Calculated properties

Q: What does RPBE give for H-doped Σ9 (114)[1-10] symmetric tilt grain boundary in bcc Mo (0.84 nm² per solute atom) (remark: the same calculation in r2SCAN missed its lab check)?
A: The solute binding energy at the most stable site relative to an interstitial site in bulk Mo, negative if bound is -0.84 eV.

Q: What does DFT-r2SCAN give for B at the Mo(110)/β-Si3N4(0001) coincidence interface (preferred interstitial site, one solute in every 1.05 nm², 15:2 surface cells coincident, 19.5° twist, Si3N4 lattice strained by 3.6% and 1.5%) (remark: not checked against measurements; an idealized interface, with no sites tried inside the Si3N4)?
A: The solute binding energy relative to an interstitial site in bulk Mo, negative if bound is -1.54 eV.

Task: estimate the DFT-r2SCAN result for boron at the coincidence-lattice interface between Mo(110) and bcc Ta(110) (substituting on the most compressed Mo site, one solute atom per 0.63 nm², matched at 9:8 surface cells, rotated by 19.5°, Ta strained by 1.1% and 1.1%) (remark: not checked against measurements; an idealized interface, with no sites tried inside the Ta; an atom of the conductor has entered the other material).
Answer: solute binding energy relative to an interstitial site in bulk Mo, negative if bound 0.40 eV

Q: What does RPBE give for interfacial H at coincident Mo(110)/TiN(001) (one solute per 0.84 nm² of interface, lattice-matched at 12:10 surface cells with a 26.2° twist, mismatch strain of -1.9% and -4.1% taken up by TiN) (remark: not checked against measurements; an idealized interface, with no sites tried inside the TiN)?
A: The solute binding energy at the most stable site relative to an interstitial site in bulk Mo, negative if bound is -0.89 eV.

Q: What does RPBE give for O at the coincidence boundary between Mo (110) and 3C-SiC (111) terminated by Si (one solute per 0.84 nm² of interface, lattice-matched at 6:5 surface cells with a 19.5° twist, mismatch strain of 2.3% and 0.2% taken up by SiC) (remark: not checked against measurements; an idealized interface, with no sites tried inside the SiC)?
A: The solute binding energy at the most stable site relative to an interstitial site in bulk Mo, negative if bound is -2.17 eV.

Task: estimate the DFT-PBEsol result for N at the coincidence interface of Mo(110) with N-terminated wurtzite AlN(000-1) (one solute per 0.84 nm² of interface, lattice-matched at 6:5 surface cells with a 19.5° twist, mismatch strain of 1.4% and -0.6% taken up by AlN) (remark: not checked against measurements; an idealized interface, with no sites tried inside the AlN).
Answer: solute binding energy at the most stable site relative to an interstitial site in bulk Mo, negative if bound -1.42 eV

Q: What does DFT-r2SCAN give for carbon at the coincidence-lattice interface of molybdenum (110) with the tantalum-terminated (0001) face of WC-type TaN (preferred interstitial site, one solute in every 1.05 nm², 15:14 surface cells coincident, 0.4° twist, TaN lattice strained by 1.4% and -0.7%) (remark: not checked against measurements; an idealized interface, with no sites tried inside the TaN)?
A: The solute binding energy relative to an interstitial site in bulk Mo, negative if bound is -2.22 eV.